{"formula": "orthorhombic Ba₂FeSbS₅(011) slab", "sg": "Pnma", "case": "BaS termination above SbS₂, from the bulk band edges", "xc": "r2SCAN+rVV10", "IP [eV]": 4.57}